Relaxed structures from a DFT study of the etch step (*N)SiF3 + H2S(g) → *NH + SiF3(SH)(g) (H2S breaking the last Si-N back bond; once the site has reacted with 2 HF; the site also has a dative bond) on β-Si3N4(0001) with 6.0 NH2 and 6.0 NH per nm²

They can include metastable forms, forms that only their symmetry keeps from distorting, and reference structures, such as a clean host or a free molecule. Many lattices were held, and may come from another functional. Learned potentials proposed many of the starting structures, and made any amorphous part.

A slab (3 F, 47 H, 68 N, 1 S and 45 Si atoms), relaxed in r2SCAN+rVV10 with the first 60 atoms held:
164
Lattice="13.1581 0 0 -6.5791 11.3953 0 0 0 25" pbc="T T F"
H 10.91 0.98 6
H 6.86 1.36 6
H 1.97 1.46 6
H 4.33 4.77 6
H 0.28 5.16 6
H 8.55 5.26 6
H -2.25 8.57 6
H 6.86 8.96 6
H 1.97 9.06 6
H 4.55 1.87 6.36
H -0.66 2.73 6.36
H 9.27 3 6.36
H -2.03 5.66 6.36
H 5.92 6.52 6.36
H 2.69 6.8 6.36
H 4.55 9.46 6.36
H -0.66 10.32 6.36
H -3.89 10.6 6.36
N 8.77 0 7.2
Si 10.49 0.21 7.2
Si 7.73 1.38 7.2
Si 1.52 2.21 7.2
N -0.2 2.39 7.2
N 4.61 2.43 7.2
N 8.75 2.78 7.2
N 2.19 3.8 7.2
Si 3.91 4.01 7.2
Si 1.15 5.18 7.2
Si 8.1 6.01 7.2
N -1.97 6.22 7.2
N 6.38 6.19 7.2
N 2.17 6.58 7.2
N 8.768 7.6 7.2
Si -2.67 7.81 7.2
Si 7.73 8.98 7.2
Si 1.52 9.8 7.2
N -0.2 9.99 7.2
N 4.61 10.02 7.2
N -4.41 10.38 7.2
N 4.39 0 8.65
N 10.98 1.02 8.65
N 1.97 1.37 8.65
N 6.78 1.41 8.65
Si 5.06 1.59 8.65
Si -1.15 2.42 8.65
Si 9.25 3.59 8.65
N -2.19 3.8 8.65
N 4.41 4.82 8.65
N 0.2 5.2 8.65
N 8.55 5.17 8.65
Si -1.52 5.39 8.65
Si 5.43 6.22 8.65
Si 2.67 7.38 8.65
N 4.39 7.6 8.65
N -2.17 8.62 8.65
N 1.97 8.97 8.65
N 6.78 9 8.65
Si 5.06 9.19 8.65
Si -1.15 10.02 8.65
Si -3.91 11.18 8.65
N 8.77 0.008 10.127
Si 10.49 0.203 10.103
Si 7.738 1.398 10.102
Si 1.504 2.21 10.096
N -0.22 2.397 10.096
N 4.63 2.42 10.091
N 8.76 2.799 10.098
Si 3.918 3.999 10.114
Si 1.16 5.184 10.112
Si 8.084 6.003 10.103
N -1.941 6.215 10.1
N 6.357 6.181 10.097
N 2.178 6.591 10.097
N 8.774 7.591 10.129
Si -2.662 7.795 10.103
Si 7.74 8.981 10.101
Si 1.509 9.815 10.097
N -0.214 9.988 10.093
N 4.617 10.013 10.094
N -4.39 10.372 10.095
N 2.199 3.798 10.172
N 2 1.337 11.465
Si 5.071 1.569 11.538
Si 2.664 7.418 11.545
N 1.965 8.993 11.55
N 10.981 1.005 11.558
N 6.793 1.424 11.555
Si -1.165 2.412 11.554
Si 9.251 3.61 11.558
N 4.39 4.807 11.584
N 0.241 5.193 11.579
N 8.54 5.181 11.554
Si -1.488 5.386 11.565
Si 5.415 6.213 11.558
N 4.385 7.603 11.65
N -2.17 8.604 11.553
N 6.8 9.03 11.556
Si 5.081 9.191 11.555
Si -1.15 9.994 11.557
Si -3.899 11.174 11.558
N -2.189 3.804 11.655
N -2.179 11.374 11.657
H 2.253 1.964 12.224
N 4.5 2.431 12.888
N 8.75 2.732 12.939
N -2.03 6.264 12.922
N 6.446 6.25 12.91
N 2.139 6.566 12.928
N -0.148 9.998 12.941
N 4.569 10.058 12.937
Si 10.473 0.229 13.025
Si 7.715 1.371 13.02
N -0.188 2.464 12.953
Si 8.135 6.034 13.007
Si -2.676 7.839 13.022
Si 7.718 8.981 13.029
Si 1.545 9.811 13.02
N -4.434 10.377 12.985
H 0.447 1.686 13.082
Si 3.985 4.037 13.088
Si 1.131 5.195 13.077
N 8.766 0.011 13.179
N -4.379 7.627 13.176
H 9.489 2.723 13.64
N 2.29 3.966 13.582
H -2.408 5.643 13.636
H 6.104 6.911 13.61
H 4.169 9.423 13.627
H -0.502 10.667 13.625
H 4.263 1.818 13.66
H 2.829 6.65 13.668
H -3.672 10.309 13.664
H -0.758 2.579 13.782
N 6.705 1.315 14.42
H 5.705 4.871 14.444
N 8.675 5.2 14.421
N -2.238 8.735 14.426
N 6.694 8.838 14.413
N 2.11 8.993 14.438
N 10.907 1.073 14.481
N 4.722 4.64 14.513
N 0.198 5.379 14.514
H -0.327 6.246 14.521
H 6.088 2.091 14.618
H 8.351 4.253 14.563
H -1.267 8.951 14.594
H 6.023 9.574 14.587
H 1.707 8.095 14.665
H 11.847 0.962 14.848
H -0.45 4.641 14.761
H 4.253 5.308 15.108
H 10.256 0.879 15.233
Si 2.097 3.421 15.169
H 7.16 1 15.267
H 8.628 5.737 15.277
H -2.725 8.491 15.278
H 7.178 8.585 15.264
H 2.147 9.581 15.261
H -5.145 11.336 15.313
F 3.014 2.135 15.413
F 0.665 2.866 15.576
F 2.485 4.415 16.337
S -5.699 11.072 16.509
H 1.377 0.79 17.067

A slab (3 F, 47 H, 68 N, 1 S and 45 Si atoms), relaxed in r2SCAN+rVV10 with the first 60 atoms held:
164
Lattice="13.1581 0 0 -6.5791 11.3953 0 0 0 25" pbc="T T F"
H 10.91 0.98 6
H 6.86 1.36 6
H 1.97 1.46 6
H 4.33 4.77 6
H 0.28 5.16 6
H 8.55 5.26 6
H -2.25 8.57 6
H 6.86 8.96 6
H 1.97 9.06 6
H 4.55 1.87 6.36
H -0.66 2.73 6.36
H 9.27 3 6.36
H -2.03 5.66 6.36
H 5.92 6.52 6.36
H 2.69 6.8 6.36
H 4.55 9.46 6.36
H -0.66 10.32 6.36
H -3.89 10.6 6.36
N 8.77 0 7.2
Si 10.49 0.21 7.2
Si 7.73 1.38 7.2
Si 1.52 2.21 7.2
N -0.2 2.39 7.2
N 4.61 2.43 7.2
N 8.75 2.78 7.2
N 2.19 3.8 7.2
Si 3.91 4.01 7.2
Si 1.15 5.18 7.2
Si 8.1 6.01 7.2
N -1.97 6.22 7.2
N 6.38 6.19 7.2
N 2.17 6.58 7.2
N 8.768 7.6 7.2
Si -2.67 7.81 7.2
Si 7.73 8.98 7.2
Si 1.52 9.8 7.2
N -0.2 9.99 7.2
N 4.61 10.02 7.2
N -4.41 10.38 7.2
N 4.39 0 8.65
N 10.98 1.02 8.65
N 1.97 1.37 8.65
N 6.78 1.41 8.65
Si 5.06 1.59 8.65
Si -1.15 2.42 8.65
Si 9.25 3.59 8.65
N -2.19 3.8 8.65
N 4.41 4.82 8.65
N 0.2 5.2 8.65
N 8.55 5.17 8.65
Si -1.52 5.39 8.65
Si 5.43 6.22 8.65
Si 2.67 7.38 8.65
N 4.39 7.6 8.65
N -2.17 8.62 8.65
N 1.97 8.97 8.65
N 6.78 9 8.65
Si 5.06 9.19 8.65
Si -1.15 10.02 8.65
Si -3.91 11.18 8.65
N 8.769 0.011 10.121
Si 10.49 0.207 10.104
Si 7.739 1.4 10.102
Si 1.499 2.214 10.091
N -0.224 2.4 10.102
N 4.632 2.415 10.098
N 8.756 2.804 10.101
Si 3.922 3.996 10.109
Si 1.156 5.186 10.115
Si 8.088 5.999 10.106
N -1.953 6.208 10.101
N 6.361 6.189 10.094
N 2.183 6.587 10.096
N 8.773 7.587 10.131
Si -2.664 7.791 10.103
Si 7.739 8.977 10.101
Si 1.511 9.816 10.096
N -0.213 9.979 10.092
N 4.62 10.019 10.091
N -4.388 10.365 10.089
N 2.203 3.803 10.162
N 2.022 1.334 11.444
Si 5.075 1.541 11.534
Si 5.42 6.236 11.548
Si 2.671 7.426 11.538
N 1.969 8.993 11.541
Si -3.89 11.167 11.545
N 10.984 1.005 11.556
N 6.79 1.419 11.556
Si -1.164 2.408 11.579
Si 9.244 3.602 11.572
N 4.446 4.79 11.59
N 0.228 5.208 11.583
N 8.513 5.174 11.572
Si -1.498 5.383 11.57
N 4.389 7.615 11.628
N -2.17 8.586 11.557
N 6.805 9.035 11.559
Si 5.084 9.207 11.554
Si -1.145 9.971 11.558
N -2.171 11.354 11.646
N -2.193 3.801 11.666
H 2.278 1.975 12.188
N 4.494 2.367 12.919
N 8.735 2.721 12.948
N -2.035 6.246 12.945
N 6.41 6.311 12.943
N 2.172 6.571 12.916
N -0.147 9.965 12.939
N 4.571 10.064 12.938
Si 10.47 0.237 13.027
Si 7.715 1.347 13.021
N -0.246 2.349 13.002
Si 3.965 3.977 13.03
Si 8.113 6.038 13.024
Si -2.683 7.827 13.029
Si 7.731 9.005 13.032
Si 1.548 9.795 13.02
N -4.416 10.382 12.971
H 0.532 1.714 13.078
Si 1.154 5.215 13.058
N -4.391 7.626 13.177
N 2.187 11.387 13.16
N 2.299 3.96 13.363
H 6.16 7.122 13.525
H 4.127 1.724 13.613
H 9.498 2.643 13.626
H -2.475 5.616 13.619
H 4.178 9.426 13.629
H -0.497 10.626 13.634
H -0.246 3.124 13.656
H 2.804 6.687 13.7
H -3.68 10.345 13.676
H 2.008 3.226 13.998
H 5.38 5.449 14.163
N 6.723 1.227 14.427
N 0.146 5.107 14.445
N 8.639 5.187 14.424
N -2.243 8.726 14.434
N 6.709 8.886 14.417
N 2.123 8.994 14.437
N 10.823 1.127 14.457
H 8.403 4.206 14.493
N 4.873 4.597 14.474
H -0.621 5.762 14.514
H 11.759 1.472 14.606
H 5.958 1.847 14.637
H 5.663 3.956 14.585
H -1.26 8.889 14.601
H 6.064 9.645 14.59
H 1.758 8.088 14.694
H 10.385 0.792 15.304
H 7.191 0.932 15.273
H 0.652 5.037 15.32
H 8.485 5.663 15.304
H -2.714 8.432 15.28
H 7.173 8.599 15.269
H 2.203 9.587 15.252
F 3.208 6.032 15.62
S 3.753 2.78 16.297
Si 4.169 4.906 16.282
F 5.637 5.46 16.648
H 3.281 2.698 17.548
F 3.554 5.118 17.776

A slab (3 F, 47 H, 68 N, 1 S and 45 Si atoms), relaxed in r2SCAN+rVV10 with the first 60 atoms held:
164
Lattice="13.1581 0 0 -6.5791 11.3953 0 0 0 25" pbc="T T F"
H 10.91 0.98 6
H 6.86 1.36 6
H 1.97 1.46 6
H 4.33 4.77 6
H 0.28 5.16 6
H 8.55 5.26 6
H -2.25 8.57 6
H 6.86 8.96 6
H 1.97 9.06 6
H 4.55 1.87 6.36
H -0.66 2.73 6.36
H 9.27 3 6.36
H -2.03 5.66 6.36
H 5.92 6.52 6.36
H 2.69 6.8 6.36
H 4.55 9.46 6.36
H -0.66 10.32 6.36
H -3.89 10.6 6.36
N 8.77 0 7.2
Si 10.49 0.21 7.2
Si 7.73 1.38 7.2
Si 1.52 2.21 7.2
N -0.2 2.39 7.2
N 4.61 2.43 7.2
N 8.75 2.78 7.2
N 2.19 3.8 7.2
Si 3.91 4.01 7.2
Si 1.15 5.18 7.2
Si 8.1 6.01 7.2
N -1.97 6.22 7.2
N 6.38 6.19 7.2
N 2.17 6.58 7.2
N 8.768 7.6 7.2
Si -2.67 7.81 7.2
Si 7.73 8.98 7.2
Si 1.52 9.8 7.2
N -0.2 9.99 7.2
N 4.61 10.02 7.2
N -4.41 10.38 7.2
N 4.39 0 8.65
N 10.98 1.02 8.65
N 1.97 1.37 8.65
N 6.78 1.41 8.65
Si 5.06 1.59 8.65
Si -1.15 2.42 8.65
Si 9.25 3.59 8.65
N -2.19 3.8 8.65
N 4.41 4.82 8.65
N 0.2 5.2 8.65
N 8.55 5.17 8.65
Si -1.52 5.39 8.65
Si 5.43 6.22 8.65
Si 2.67 7.38 8.65
N 4.39 7.6 8.65
N -2.17 8.62 8.65
N 1.97 8.97 8.65
N 6.78 9 8.65
Si 5.06 9.19 8.65
Si -1.15 10.02 8.65
Si -3.91 11.18 8.65
N 8.777 0.009 10.131
Si 10.498 0.202 10.111
Si 7.737 1.396 10.104
Si 1.518 2.216 10.089
N -0.213 2.408 10.101
N 4.631 2.416 10.096
N 8.77 2.795 10.1
N 2.2 3.806 10.134
Si 3.923 3.996 10.111
Si 1.164 5.185 10.086
Si 8.083 6.001 10.104
N -1.961 6.211 10.096
N 6.355 6.176 10.103
N 2.173 6.595 10.101
N 8.772 7.587 10.126
Si -2.668 7.8 10.104
Si 7.738 8.975 10.102
Si 1.509 9.815 10.099
N -0.214 9.988 10.095
N 4.622 10.011 10.101
N -4.392 10.367 10.091
N 2.011 1.345 11.45
N 0.208 5.19 11.534
N 11.005 1.004 11.576
N 6.792 1.428 11.556
Si 5.068 1.572 11.557
Si -1.148 2.416 11.555
Si 9.252 3.6 11.563
N 4.391 4.794 11.58
N 8.551 5.177 11.556
Si -1.511 5.395 11.559
Si 5.41 6.194 11.569
Si 2.659 7.42 11.557
N -2.164 8.593 11.557
N 1.964 8.991 11.55
N 6.8 8.992 11.556
Si 5.085 9.174 11.559
Si -1.155 9.993 11.561
Si -3.902 11.178 11.551
N -2.177 3.797 11.686
N 4.38 7.589 11.659
N -2.182 11.375 11.654
H 2.204 1.969 12.232
N 4.53 2.418 12.941
N 8.748 2.724 12.94
Si 1.184 5.161 12.938
N 6.435 6.212 12.934
N -0.151 9.987 12.94
N 4.586 10.049 12.941
N -4.464 10.366 12.942
Si 10.467 0.204 13.031
H 0.307 1.408 12.992
Si 7.712 1.362 13.019
N -0.173 2.313 13.034
Si 8.129 6.019 13.014
N -1.989 6.254 12.956
N 2.112 6.58 12.954
Si -2.665 7.838 13.037
Si 7.727 8.967 13.03
Si 1.54 9.807 13.021
Si 3.898 4.004 13.055
N 8.764 0.006 13.156
N -4.371 7.605 13.172
N 2.203 3.847 13.266
H 4.087 1.786 13.604
H -2.476 5.641 13.614
H 2.878 6.509 13.627
H 6.087 6.868 13.635
H 4.207 9.416 13.645
H -0.519 10.625 13.645
H -0.912 2.213 13.737
H 9.474 2.736 13.652
H -3.877 10.533 13.754
N 6.723 1.289 14.425
H -0.752 4.756 14.397
N 0.262 4.785 14.432
N 8.702 5.184 14.42
N -2.228 8.721 14.446
N 6.733 8.858 14.439
N 2.122 9.01 14.436
N 10.874 1.027 14.501
F 2.019 1.612 14.482
N 4.411 4.893 14.451
H 6.027 2.005 14.575
Si 1.281 3.083 14.599
H 8.339 4.253 14.577
H 5.405 5.049 14.558
H -1.246 8.854 14.64
H 6.108 9.63 14.624
H 1.743 8.099 14.657
H 11.771 0.947 14.965
H 10.142 1.006 15.198
H 0.521 5.399 15.208
H 7.166 0.998 15.285
H 4.003 4.5 15.294
H 8.658 5.734 15.269
H -2.732 8.457 15.282
H 7.243 8.611 15.278
H 2.138 9.594 15.263
F 0.075 2.494 15.567
F 2.171 3.648 15.875
H 3.142 6.445 15.984
S 2.215 6.702 16.928
H 2.085 5.395 17.205

A slab (3 F, 47 H, 68 N, 1 S and 45 Si atoms), relaxed in r2SCAN+rVV10 with the first 60 atoms held:
164
Lattice="13.1581 0 0 -6.5791 11.3953 0 0 0 25" pbc="T T F"
H 10.91 0.98 6
H 6.86 1.36 6
H 1.97 1.46 6
H 4.33 4.77 6
H 0.28 5.16 6
H 8.55 5.26 6
H -2.25 8.57 6
H 6.86 8.96 6
H 1.97 9.06 6
H 4.55 1.87 6.36
H -0.66 2.73 6.36
H 9.27 3 6.36
H -2.03 5.66 6.36
H 5.92 6.52 6.36
H 2.69 6.8 6.36
H 4.55 9.46 6.36
H -0.66 10.32 6.36
H -3.89 10.6 6.36
N 8.77 0 7.2
Si 10.49 0.21 7.2
Si 7.73 1.38 7.2
Si 1.52 2.21 7.2
N -0.2 2.39 7.2
N 4.61 2.43 7.2
N 8.75 2.78 7.2
N 2.19 3.8 7.2
Si 3.91 4.01 7.2
Si 1.15 5.18 7.2
Si 8.1 6.01 7.2
N -1.97 6.22 7.2
N 6.38 6.19 7.2
N 2.17 6.58 7.2
N 8.768 7.6 7.2
Si -2.67 7.81 7.2
Si 7.73 8.98 7.2
Si 1.52 9.8 7.2
N -0.2 9.99 7.2
N 4.61 10.02 7.2
N -4.41 10.38 7.2
N 4.39 0 8.65
N 10.98 1.02 8.65
N 1.97 1.37 8.65
N 6.78 1.41 8.65
Si 5.06 1.59 8.65
Si -1.15 2.42 8.65
Si 9.25 3.59 8.65
N -2.19 3.8 8.65
N 4.41 4.82 8.65
N 0.2 5.2 8.65
N 8.55 5.17 8.65
Si -1.52 5.39 8.65
Si 5.43 6.22 8.65
Si 2.67 7.38 8.65
N 4.39 7.6 8.65
N -2.17 8.62 8.65
N 1.97 8.97 8.65
N 6.78 9 8.65
Si 5.06 9.19 8.65
Si -1.15 10.02 8.65
Si -3.91 11.18 8.65
N 8.77 0.007 10.123
Si 10.489 0.199 10.102
Si 7.737 1.396 10.102
Si 1.509 2.213 10.095
N -0.217 2.399 10.095
N 4.634 2.417 10.097
N 8.76 2.798 10.098
Si 3.929 3.997 10.12
Si 1.166 5.186 10.093
Si 8.086 6.005 10.103
N -1.95 6.213 10.1
N 6.357 6.182 10.098
N 2.178 6.595 10.102
N -4.384 7.592 10.128
Si -2.663 7.798 10.105
Si 7.739 8.98 10.103
Si 1.508 9.814 10.099
N -0.214 9.985 10.092
N 4.62 10.01 10.098
N -4.392 10.372 10.093
N 2.204 3.804 10.169
N 2.015 1.344 11.461
Si 5.074 1.561 11.548
Si -1.167 2.406 11.547
N 0.225 5.189 11.548
N 10.977 1.004 11.555
N 6.796 1.424 11.557
Si 9.247 3.606 11.558
N 4.41 4.796 11.595
N 8.548 5.184 11.555
Si -1.503 5.385 11.562
Si 5.418 6.212 11.563
Si 2.659 7.427 11.556
N -2.157 8.591 11.557
N 1.961 8.996 11.553
N 6.806 9.018 11.561
Si 5.087 9.187 11.56
Si -1.146 9.989 11.558
Si -3.894 11.176 11.553
N -2.175 11.368 11.648
N -2.191 3.801 11.66
N 4.381 7.599 11.66
H 2.257 1.973 12.225
N -0.191 2.445 12.947
N 4.51 2.403 12.916
N 8.744 2.733 12.94
N 6.456 6.261 12.911
N 2.117 6.575 12.949
N -0.145 9.996 12.938
N 4.585 10.06 12.94
Si 10.475 0.223 13.022
Si 7.716 1.366 13.023
H 0.47 1.683 13.042
Si 1.179 5.152 12.969
Si 8.143 6.035 13.009
N -1.98 6.253 12.956
Si -2.651 7.833 13.036
Si 7.738 8.981 13.033
Si 1.546 9.813 13.031
N -4.429 10.374 12.965
Si 3.988 4.013 13.092
N 8.772 0.012 13.173
N -4.357 7.62 13.177
N 2.294 3.945 13.481
H 9.483 2.726 13.642
H -2.429 5.64 13.638
H 2.88 6.526 13.624
H 6.114 6.925 13.607
H 4.198 9.426 13.64
H -0.51 10.642 13.637
H 4.172 1.788 13.65
H -3.718 10.383 13.695
H -0.772 2.482 13.774
N 6.719 1.295 14.425
H -0.634 4.529 14.426
H 5.665 4.989 14.419
N 8.685 5.194 14.421
N -2.216 8.73 14.44
N 6.732 8.865 14.431
N 2.112 9.02 14.436
N 10.91 1.07 14.479
N 4.664 4.836 14.458
N 0.286 4.947 14.506
H 6.057 2.035 14.61
H 8.349 4.249 14.552
H -1.237 8.903 14.619
H 6.091 9.626 14.611
H 1.902 8.063 14.66
H 11.85 0.981 14.844
Si 1.756 3.642 15.104
H 0.185 5.792 15.06
H 10.255 0.9 15.233
H 2.38 9.555 15.247
H 7.166 0.977 15.275
H 4.404 4.412 15.343
H 8.604 5.729 15.277
H -2.707 8.465 15.284
H 7.217 8.602 15.28
F 2.966 2.593 15.495
F 0.589 2.654 15.609
H 4.501 6.673 15.562
F 2.139 4.724 16.242
S 4.547 7.527 16.615
H 3.711 6.756 17.327

A slab (3 F, 47 H, 68 N, 1 S and 45 Si atoms), relaxed in r2SCAN+rVV10 with the first 60 atoms held:
164
Lattice="13.1581 0 0 -6.5791 11.3953 0 0 0 25" pbc="T T F"
H 10.91 0.98 6
H 6.86 1.36 6
H 1.97 1.46 6
H 4.33 4.77 6
H 0.28 5.16 6
H 8.55 5.26 6
H -2.25 8.57 6
H 6.86 8.96 6
H 1.97 9.06 6
H 4.55 1.87 6.36
H -0.66 2.73 6.36
H 9.27 3 6.36
H -2.03 5.66 6.36
H 5.92 6.52 6.36
H 2.69 6.8 6.36
H 4.55 9.46 6.36
H -0.66 10.32 6.36
H -3.89 10.6 6.36
N 8.77 0 7.2
Si 10.49 0.21 7.2
Si 7.73 1.38 7.2
Si 1.52 2.21 7.2
N -0.2 2.39 7.2
N 4.61 2.43 7.2
N 8.75 2.78 7.2
N 2.19 3.8 7.2
Si 3.91 4.01 7.2
Si 1.15 5.18 7.2
Si 8.1 6.01 7.2
N -1.97 6.22 7.2
N 6.38 6.19 7.2
N 2.17 6.58 7.2
N 8.768 7.6 7.2
Si -2.67 7.81 7.2
Si 7.73 8.98 7.2
Si 1.52 9.8 7.2
N -0.2 9.99 7.2
N 4.61 10.02 7.2
N -4.41 10.38 7.2
N 4.39 0 8.65
N 10.98 1.02 8.65
N 1.97 1.37 8.65
N 6.78 1.41 8.65
Si 5.06 1.59 8.65
Si -1.15 2.42 8.65
Si 9.25 3.59 8.65
N -2.19 3.8 8.65
N 4.41 4.82 8.65
N 0.2 5.2 8.65
N 8.55 5.17 8.65
Si -1.52 5.39 8.65
Si 5.43 6.22 8.65
Si 2.67 7.38 8.65
N 4.39 7.6 8.65
N -2.17 8.62 8.65
N 1.97 8.97 8.65
N 6.78 9 8.65
Si 5.06 9.19 8.65
Si -1.15 10.02 8.65
Si -3.91 11.18 8.65
N 8.767 0.005 10.13
Si 10.487 0.202 10.102
Si 7.735 1.396 10.104
Si 1.506 2.212 10.092
N -0.22 2.401 10.098
N 4.63 2.422 10.096
N 8.763 2.795 10.098
Si 3.918 4 10.114
Si 1.158 5.186 10.118
Si 8.086 6.002 10.103
N -1.938 6.215 10.102
N 6.36 6.178 10.094
N 2.177 6.591 10.094
N -4.381 7.588 10.13
Si -2.659 7.796 10.105
Si 7.743 8.977 10.1
Si 1.506 9.809 10.1
N -0.217 9.99 10.096
N 4.619 10.016 10.093
N -4.385 10.367 10.089
N 2.198 3.8 10.17
N 2 1.332 11.45
Si 2.675 7.411 11.543
Si 5.086 9.191 11.55
Si -3.896 11.172 11.549
N 10.977 1.004 11.558
N 6.791 1.43 11.56
Si 5.068 1.586 11.553
Si -1.167 2.409 11.551
Si 9.252 3.606 11.558
N 4.395 4.808 11.581
N 0.24 5.194 11.596
N 8.541 5.176 11.554
Si -1.489 5.386 11.567
Si 5.418 6.217 11.554
N 4.392 7.606 11.635
N -2.166 8.605 11.555
N 1.958 8.98 11.552
N 6.802 9.017 11.552
Si -1.153 10.001 11.561
N -2.185 3.802 11.66
N -2.177 11.388 11.665
H 2.202 1.95 12.227
N 4.514 2.461 12.922
N 8.752 2.728 12.939
N -2.042 6.262 12.921
N 6.449 6.256 12.906
N 2.205 6.525 12.916
N -0.15 9.998 12.942
N 4.574 10.056 12.934
N -4.429 10.345 12.939
Si 10.465 0.217 13.018
Si 7.718 1.368 13.02
N -0.201 2.392 12.977
Si 8.134 6.027 13.009
Si -2.683 7.846 13.024
Si 7.723 8.975 13.026
Si 1.543 9.801 13.022
H 0.299 1.512 13.075
Si 3.967 4.076 13.091
Si 1.145 5.206 13.091
N 8.761 0.004 13.175
N -4.381 7.616 13.184
N 2.25 3.911 13.542
H 9.482 2.733 13.648
H -2.444 5.637 13.621
H 2.941 6.538 13.621
H 6.105 6.924 13.597
H 4.176 9.418 13.625
H -0.512 10.648 13.638
H 4.314 1.817 13.681
H -3.771 10.423 13.71
H -0.832 2.504 13.764
H -0.47 6.242 14.344
N 6.717 1.323 14.429
N 4.566 4.954 14.435
N 8.671 5.188 14.422
N -2.22 8.712 14.439
N 6.718 8.876 14.43
N 2.119 8.979 14.423
N 10.893 1.052 14.488
F 2.043 1.316 14.465
H 5.553 5.16 14.477
N 0.208 5.503 14.51
H 6.145 2.129 14.64
H 8.327 4.248 14.569
H 1.775 8.049 14.616
H -1.239 8.893 14.6
H 6.066 9.631 14.589
Si 1.953 2.861 14.818
H 11.829 0.939 14.855
H -0.282 4.732 14.943
H 10.234 0.859 15.234
H 7.164 0.979 15.268
H 4.177 4.722 15.338
H 8.624 5.731 15.274
H -2.685 8.418 15.288
H 7.224 8.655 15.278
H 2.125 9.524 15.275
F 0.601 3.003 15.634
F 3.083 2.973 15.933
H 1.475 6.08 16.014
H 3.284 6.815 16.14
S 2.323 6.477 17.014

A slab (3 F, 47 H, 68 N, 1 S and 45 Si atoms), relaxed in r2SCAN+rVV10 with the first 60 atoms held:
164
Lattice="13.1581 0 0 -6.5791 11.3953 0 0 0 25" pbc="T T F"
H 10.91 0.98 6
H 6.86 1.36 6
H 1.97 1.46 6
H 4.33 4.77 6
H 0.28 5.16 6
H 8.55 5.26 6
H -2.25 8.57 6
H 6.86 8.96 6
H 1.97 9.06 6
H 4.55 1.87 6.36
H -0.66 2.73 6.36
H 9.27 3 6.36
H -2.03 5.66 6.36
H 5.92 6.52 6.36
H 2.69 6.8 6.36
H 4.55 9.46 6.36
H -0.66 10.32 6.36
H -3.89 10.6 6.36
N 8.77 0 7.2
Si 10.49 0.21 7.2
Si 7.73 1.38 7.2
Si 1.52 2.21 7.2
N -0.2 2.39 7.2
N 4.61 2.43 7.2
N 8.75 2.78 7.2
N 2.19 3.8 7.2
Si 3.91 4.01 7.2
Si 1.15 5.18 7.2
Si 8.1 6.01 7.2
N -1.97 6.22 7.2
N 6.38 6.19 7.2
N 2.17 6.58 7.2
N 8.768 7.6 7.2
Si -2.67 7.81 7.2
Si 7.73 8.98 7.2
Si 1.52 9.8 7.2
N -0.2 9.99 7.2
N 4.61 10.02 7.2
N -4.41 10.38 7.2
N 4.39 0 8.65
N 10.98 1.02 8.65
N 1.97 1.37 8.65
N 6.78 1.41 8.65
Si 5.06 1.59 8.65
Si -1.15 2.42 8.65
Si 9.25 3.59 8.65
N -2.19 3.8 8.65
N 4.41 4.82 8.65
N 0.2 5.2 8.65
N 8.55 5.17 8.65
Si -1.52 5.39 8.65
Si 5.43 6.22 8.65
Si 2.67 7.38 8.65
N 4.39 7.6 8.65
N -2.17 8.62 8.65
N 1.97 8.97 8.65
N 6.78 9 8.65
Si 5.06 9.19 8.65
Si -1.15 10.02 8.65
Si -3.91 11.18 8.65
N 8.77 0.007 10.127
Si 10.489 0.202 10.102
Si 7.738 1.397 10.102
Si 1.499 2.21 10.097
N -0.224 2.4 10.092
N 4.63 2.42 10.091
N 8.76 2.799 10.098
Si 3.917 3.999 10.116
Si 1.156 5.187 10.122
Si 8.086 6.003 10.103
N -1.938 6.215 10.102
N 6.359 6.181 10.095
N 2.178 6.591 10.095
N -4.382 7.589 10.131
Si -2.659 7.796 10.105
Si 7.743 8.981 10.1
Si 1.508 9.813 10.097
N -0.215 9.984 10.094
N 4.619 10.016 10.092
N -4.382 10.367 10.093
N 2.195 3.8 10.18
N 1.999 1.329 11.456
Si 5.073 1.57 11.538
Si 2.681 7.421 11.534
N 1.965 8.987 11.548
N 10.983 1.004 11.554
N 6.795 1.421 11.556
Si -1.17 2.411 11.552
Si 9.249 3.608 11.559
N -2.189 3.806 11.647
N 4.396 4.807 11.585
N 0.24 5.212 11.608
N 8.536 5.181 11.558
Si -1.494 5.386 11.567
Si 5.417 6.216 11.554
N 4.397 7.611 11.635
N -2.164 8.597 11.559
N 6.807 9.038 11.557
Si 5.088 9.199 11.553
Si -1.148 9.992 11.559
Si -3.893 11.174 11.554
N -2.175 11.375 11.657
H 2.182 1.947 12.241
N -0.19 2.447 12.927
N 4.512 2.438 12.891
N 8.753 2.73 12.94
N -2.052 6.247 12.935
N 6.439 6.259 12.914
N 2.209 6.542 12.913
N -0.143 9.998 12.939
N 4.57 10.063 12.933
Si 10.477 0.236 13.026
Si 7.72 1.368 13.02
Si 8.126 6.038 13.009
Si -2.68 7.837 13.029
Si 7.722 8.991 13.031
Si 1.55 9.809 13.016
N -4.422 10.38 12.984
Si 3.992 4.042 13.092
Si 1.151 5.215 13.093
N 8.771 0.005 13.184
H 0.372 1.648 13.174
N -4.383 7.629 13.179
H 9.507 2.682 13.627
N 2.291 3.958 13.597
H -2.524 5.616 13.588
H 2.917 6.628 13.634
H 6.102 6.936 13.601
H 4.191 9.426 13.633
H -0.499 10.663 13.626
H 4.303 1.821 13.668
H -0.534 2.955 13.728
H -3.65 10.301 13.651
H -0.704 5.882 14.333
N 6.712 1.312 14.423
N 8.675 5.201 14.414
N -2.232 8.734 14.423
N 6.699 8.865 14.419
N 2.103 8.972 14.43
N 10.883 1.102 14.467
H 8.389 4.24 14.546
N 4.701 4.669 14.523
H 5.674 4.94 14.471
N 0.119 5.303 14.465
H 6.115 2.104 14.628
H 1.686 8.067 14.609
H -1.26 8.936 14.602
H 6.061 9.625 14.61
H 11.845 1.285 14.712
Si 2.09 3.284 15.127
H 4.194 5.308 15.119
H 10.381 0.776 15.284
H 7.187 1.009 15.263
H 8.653 5.725 15.278
H -2.759 8.576 15.271
H 7.187 8.586 15.261
H 2.076 9.541 15.267
F 3.16 2.145 15.429
H 0.553 5.504 15.357
H -4.901 11.179 15.384
F 0.733 2.544 15.469
F 2.252 4.341 16.305
S -5.056 10.773 16.655
H 2.299 0.359 17.135
